Task: estimate the r2SCAN+rVV10 result for Co$_{3}$Sn$_{2}$Ge$_{2}$ in Immm, no. 71.
Answer: net spin moment 0.25 μB per atom

Task: estimate the r2SCAN meta-GGA result for CrFe4Pd in F-43m.
Answer: net spin moment 2.54 μB per atom

Task: estimate the r2SCAN+D4 result for SrCuO6I in P312 (+0.75% uniaxial strain along [1-100]).
Answer: net spin moment 0.22 μB per atom

Task: estimate the vdW-DF-cx result for KOsF$_{6}$ in R-3, no. 148.
Answer: net spin moment 0.38 μB per atom

Task: estimate the DFT (PBEsol) result for L12 Ni$_{3}$In (+2% uniaxial strain along [110], other dimensions held).
Answer: net spin moment 0.18 μB per atom

Task: estimate the RS-DDH result for PbMnF6 in R-3m.
Answer: net spin moment 0.38 μB per atom

Task: estimate the HSE06 hybrid DFT result for trigonal MgNdCo₂P₂ in P3̄m1, trigonal.
Answer: net spin moment 0.56 μB per atom

Task: estimate the HSE06 hybrid DFT result for ReSeTe in P3m1, no. 156 (on the lattice of CrSeTe).
Answer: net spin moment 0.77 μB per atom